Simulation summary

| Compound | Space group | Case | Functional | Calculated energy band gap [eV] |
|---|---|---|---|---|
| Hf3MoRu2 | P4/mmm | (110) surface, 11.4 Å film | HSE | 0.00 |
| Sr2SbBr | I41/amd | (110) surface, 9.2 Å film | HSE | 1.45 |
| BaIr4Si4 | I4/m | (001) slab, 4.1 Å thick film | LDA | 0.00 |
| CsSnSbBr6 | P312 | (11-20) slab, 3.7 Å thick film | HSE | 2.97 |
| ZnAl3 | P4/mmm | (110) slab, 10.0 Å thick film | HSE | 0.00 |
| Ba2VS4 | I4/mmm | (001) slab, 15.6 Å thick film | HSE | 0.00 |
| Ta2P | I4/mcm | - | r²SCAN | 0.00 |
| Mg7In2Ga2 | C2/m | (100) slab, 6.8 Å thick film | rMS-RPBEl | 0.00 |